DFT results

[DFT-r2SCAN] Tl3PdF6 [I4/m]: hull distance = 57 meV/atom, cohesive energy (E_coh) = 3.34 eV per atom, volumetric mass density = 7.52 g cm⁻³, ΔH_f (incl. SOC) = -1.719 eV per atom
[DFT-r2SCAN] Zr2Zn3In3 [Pmmm] (remark: metallic, and in good metals electrons carry most of the heat): B/G = 1.56, compressional wave velocity = 4.82 km s⁻¹, transverse elastic wave velocity v_t = 2.84 km s⁻¹, average sound velocity = 3.14 km s⁻¹, Debye characteristic temperature = 350 K, glass limit of κ_lat = 0.82 W m-1 K-1